Computed values

r²SCAN+rVV10 predicts that CaMgBi in P4/nmm has a bulk modulus of 38 GPa.
DFT (r2SCAN) predicts that Ag3Sn2Si3P6 in I-43m has a bulk modulus of 76 GPa.
DFT (r2SCAN) predicts that La3NiSi3 in Imm2 has a bulk modulus of 70 GPa.
DFT (r2SCAN) gives Mg2Co3Si in P63/mmc a bulk modulus of 128 GPa.
r²SCAN+U predicts that BaSr7Mn2Ti6O24 in Amm2 has a bulk modulus of 181 GPa.
DFT (r2SCAN) gives CdZr(AsO4)2 in C2/m a bulk modulus of 62 GPa.
DFT (r2SCAN) gives CuMg7In8F40 in P-1 a bulk modulus of 86 GPa.
As measured, Hf (P63/mmc) has a bulk modulus of 109 GPa (300 K). DFT (r2SCAN) gives hcp Hf in P63/mmc a bulk modulus of 111 GPa.
DFT (r2SCAN) predicts that Th4Pd15Zn in P4/mmm has a bulk modulus of 150 GPa.
DFT (r2SCAN) predicts that Mn5Rh in Cmmm has a bulk modulus of 100 GPa.
DFT (r2SCAN) gives TeSO5 in P-1 a bulk modulus of 40 GPa.
DFT (r2SCAN) gives Fe53P in R32 a bulk modulus of 157 GPa.
DFT-PBEsol gives YScO2 in R-3m a bulk modulus of 123 GPa.
r²SCAN+rVV10 gives Hg2Sb2O7 pyrochlore a bulk modulus of 183 GPa.
DFT (r2SCAN) predicts that Mn3Zn11 in Cmmm has a bulk modulus of 94 GPa.
DFT (r2SCAN) predicts that Bi2GeO5 in Cmc21 has a bulk modulus of 67 GPa.
DFT (r2SCAN) gives B2 LuZn in Pm-3m a bulk modulus of 75 GPa.
r²SCAN+rVV10 gives PtC6N4H12Cl2 in P-1 a bulk modulus of 13 GPa.
r²SCAN+rVV10 gives BaC2O2N4·3H2O in P21/c a bulk modulus of 33 GPa.
r²SCAN+rVV10 predicts that GeTe2 in I-42d has a bulk modulus of 16 GPa.
DFT (r2SCAN) predicts that La3Rh6Sb5 in Pmmn has a bulk modulus of 105 GPa.
DFT (r2SCAN) predicts that β-Sr2GeN2 has a bulk modulus of 67 GPa.
r²SCAN+rVV10 gives RbSn3 in P63/mmc a bulk modulus of 15 GPa.
DFT (r2SCAN) gives PbSnTe2 in R-3m a bulk modulus of 43 GPa.